Calculated properties

compound & space group & method & remark & hole mass (harmonic mean over directions) [m_e] \\
\hline
CaZnAsH & R-3m, #166 & N12 & - & 0.284 \\
RbBeCl3 & Cmc21 & r²SCAN+D3(BJ) & - & 1.891 \\
RbInI$_{2}$ & C2/c, #15 & TASK & - & 0.607 \\
Rb$_{2}$CaThS$_{4}$ & P2/m, #10 & LMBJ & - & 1.508 \\
ZrAs$_{2}$O$_{6}$F$_{2}$ & P-3m1, #164 & r²SCAN+D3(BJ) & doubtful & 2.333 \\
Pb2LaNbO6 & I4/m & DFT-PBEsol & - & 0.645 \\
Na2LiNbS4 & P-42m & DFT-HSE06 & doubtful & 3.434 \\
PbCd2Se3 & P3m1 & GLLB-SC & - & 0.904 \\